MoCr3 [Cmmm], +3% uniaxial strain along [010] by DFT (PBEsol) -> longest distance from Cr to its first shell of neighbours 3.014 Å, mean transverse strain -0.863 %
Cs6Cr2O5 [Cm], +0.5% uniaxial strain along [100] by DFT (PBE) -> longest distance from Cr to its first shell of neighbours 1.855 Å, mean transverse strain -0.084 %
CrSb2 [Pnn2] by DFT (PBEsol) -> longest distance from Cr to its first shell of neighbours 2.690 Å
W2MoCrC4 [Pmm2], -1.5% biaxial strain in the (001) plane by DFT (PBEsol) -> longest distance from Cr to its first shell of neighbours 2.110 Å, strain normal to the (001) plane 0.993 %
CrNbS4 [Cmmm], -2.25% biaxial strain in the (001) plane by DFT (PBEsol) -> longest distance from Cr to its first shell of neighbours 2.300 Å, strain normal to the (001) plane 2.107 %
PdCrO2 [C2/m], +3% uniaxial strain along [010] by DFT (PBE) -> longest distance from Cr to its first shell of neighbours 1.998 Å, mean transverse strain -0.695 %
CrMnV2O8 [C2/m], -0.5% biaxial strain in the (001) plane by DFT (LDA) -> longest distance from Cr to its first shell of neighbours 1.944 Å, strain normal to the (001) plane 0.434 %
CuCrO2 [C2/m], -1% biaxial strain in the (001) plane by DFT (PBEsol) -> longest distance from Cr to its first shell of neighbours 1.967 Å, strain normal to the (001) plane 0.619 %